Computed values

RPBE predicts that Sn diffusion in the Ir bulk (remark: the same calculation in r2SCAN missed its lab check) has a migration barrier of the Sn_Ir–V_Ir complex of 2.50 eV.